DFT-r2SCAN gives Tl3FeS4 (C2) a volume of 25.4 Å³ per atom.
phonons alone in PBEsol, with the spins held in order, at 300 K gives Co2B (I4/mcm) a phonon-limited mean free path of electrons at 300 K of 8.5 nm and a phonon-limited resistivity at 300 K of 15.22 μΩ cm. Experiment gives it a resistivity of 33 μΩ cm (298 K).
r2SCAN with the coupling to phonons gives Al4Si (I4/m) a Sommerfeld coefficient γ in r2SCAN, with any correction for spin-orbit coupling of 7.71 mJ/(mol K²).
DFT-r2SCAN predicts that BiRhTe (P2_13) has a volume of 23.6 Å³ per atom.
DFT-HSE06 gives CsRbBi2 (P2_12_12_1) (temperature: 300) a lattice thermal conductivity along c at 300 K by the Boltzmann equation in HSE06 of 0.15 W/(m K).
r2SCAN+U predicts that Ta3V5O15 (P-1) has a bulk modulus of 201 GPa.
DFT-r2SCAN gives Nd3Mg2Sb3O14 (R-3m) a shear modulus of 98 GPa and a Young's modulus of 246 GPa.
r2SCAN+U predicts that TlVTeO6 (Cc) has a volume of 14.0 Å³ per atom.